Calculated properties

Task: estimate the B3LYP result for Pb4SnSeTe2S2 in Imm2 (remark: doubtful: it includes the strain energy of another functional's geometry).
Answer: ΔH_mix relative to Pb4SnSeTe4 (Imm2) and Pb4SnSeS4 (Imm2) 33.86 meV per atom